Calculated properties

monoclinic niobium molybdenum selenide NbMo2Se6 [Cm] by HSE06+D3(BJ) -> electronic density of states near the Fermi level (within about 0.2 eV) 0.304 states/eV per atom
monoclinic strontium silver zirconium sulfide Sr2Ag2ZrS5 [C2/m] by r²SCAN -> hole eff. mass (directional harmonic avg.) 0.554 m₀